Simulation summary

compound	case	method	remark	result
amorphous Al2O3 with 7.2 OH/nm²	inhibitor layer of benzenethiol (bound by PhSH + OH* → C6H5S* + H2O), in-plane cell area 1.11 nm²	r2SCAN+rVV10	this method missed its lab check on layers' densities and losses; one patch of a glass that a learned potential made; the full layer is unfavourable at 200 °C and 100 Pa; the slab has a lower form	areal density at saturation (limit: no sites left, or further molecules bound more than 0.6 eV less strongly than the first) 2.7 molecules per nm²
amorphous HfO2 with 6.7 OH/nm²	inhibitor layer of aniline (bound by aniline + OH* → C6H6N* + H2O), in-plane cell area 1.19 nm²	optB88-vdW//r2SCAN+rVV10	r2SCAN+rVV10 missed its lab check on layers' densities and losses; one patch of a glass that a learned potential made; the full layer is unfavourable at 200 °C and 100 Pa	areal density at saturation (limit: no sites left, or further molecules bound more than 0.6 eV less strongly than the first) 4.2 molecules per nm²
Mo(110) (clean surface)	inhibitor layer of imidazole (bound by imidazole → C3H3N2* + ½ H2), in-plane cell area 1.54 nm²	rev-vdW-DF2//r2SCAN+rVV10	r2SCAN+rVV10 missed its lab check on layers' densities and losses	areal density at saturation (limit: no sites left, or further molecules bound more than 2.0 eV less strongly than the first) 5.9 molecules per nm²
Ru(0001) (clean surface)	inhibitor layer of butanethiol (bound by BuSH → C4H9S* + ½ H2), in-plane cell area 1.57 nm²	r2SCAN+rVV10	this method missed its lab check on layers' densities and losses	areal density at saturation (limit: no sites left, or further molecules bound more than 2.0 eV less strongly than the first) 5.7 molecules per nm²
Cu(110) (clean surface)	inhibitor layer of butanethiol (bound by BuSH → C4H9S* + ½ H2), in-plane cell area 1.08 nm²	optB88-vdW//r2SCAN+rVV10	r2SCAN+rVV10 missed its lab check on layers' densities and losses	areal density at saturation (limit: no sites left, or further molecules bound more than 1.4 eV less strongly than the first) 5.6 molecules per nm²
bare W(110)	inhibitor layer of acetic acid (bound by AcOH → C2H3O2* + ½ H2), 1.48 nm² cell	optB88-vdW//r2SCAN+rVV10	r2SCAN+rVV10 missed its lab check on layers' densities and losses	areal density at saturation (limit: no sites left, or further molecules bound more than 1.6 eV less strongly than the first) 7.4 molecules per nm²
bare TiN(100)	inhibitor layer of 1,2-ethanedithiol (bound by ethanedithiol → C2H5S2* + ½ H2), 1.78 nm² cell	optB88-vdW//r2SCAN+rVV10	r2SCAN+rVV10 missed its lab check on layers' densities and losses	areal density at saturation (limit: no sites left, or further molecules bound more than 0.9 eV less strongly than the first) 3.4 molecules per nm²
native oxide of tungsten, modeled as amorphous WO3 with 4.1 OH per nm²	inhibitor layer of acetic acid (bound by AcOH + OH* → C2H3O2* + H2O), in-plane cell area 1.46 nm²	optB88-vdW//r2SCAN+rVV10	r2SCAN+rVV10 missed its lab check on layers' densities and losses; another form might fill its gaps; one patch of a glass that a learned potential made	areal density at saturation (limit: no sites left, or further molecules bound more than 0.5 eV less strongly than the first) 3.4 molecules per nm²